Computed values

Calculations on the Ir interstitial in beta-silicon nitride (charge -2, spin 1/2, about C3h symmetry) with HSE06 hybrid DFT (remark: this charge is never the stable one) yield a total net spin on iridium atoms of 0.36 electrons, a total net spin on nitrogen atoms of 0.48 electrons and a total net spin on silicon atoms of 0.16 electrons.